formula & symmetry & system & method & remark & result \\
\hline
intermetallic UAuCu$_{4}$ & F$\bar{4}$3m & uniaxially strained by +0.8% along [001] & r2SCAN & not the ground state; doubtful & energy relative to the unstrained cell -27.40 meV/atom; uniaxial stress, positive in tension 0.997 GPa \\
intermetallic Ta$_{8}$Nb$_{2}$Pd & C2/m & - & PBEsol & - & density of states within about 0.4 eV of the Fermi level 0.949 states/eV per atom \\
K3NiO2 & P42/mnm & - & r2SCAN & - & magnetic moment 0.17 μB/atom \\
copper cadmium zinc oxide CuCdZn$_{2}$O$_{4}$ & P3m1 & - & r2SCAN+rVV10 & - & calculated band gap 0.00 eV \\